Calculated properties

compound & space group & case & functional & remark & result \\
\hline
monoclinic Cs₂Ge₂Cl₃Br₃ & Cm & neutral Va_Cl (1-fold site), 30-site supercell, all Δμ = 0 relative to the elemental phases & PBE & doubtful: it includes the strain energy of another functional's geometry & ΔE_f 2.7 eV \\
orthorhombic AlBN₂ (010) & Pmc2₁ & 5.0 Å slab & HSE06 & - & computed minimum direct band gap 3.001 eV \\